Simulation summary

crystal & symmetry & system & method & result \\
\hline
Si5GeN8 & Cc & -2.4% uniaxial deformation along [100] & DFT-r2SCAN & V/N 10.6 Å³/atom \\
W4Nb3 & C2/m & in the W4Mo3 lattice & DFT-PBE & N(E) within ~0.2 eV of E_F 0.462 states/eV per atom \\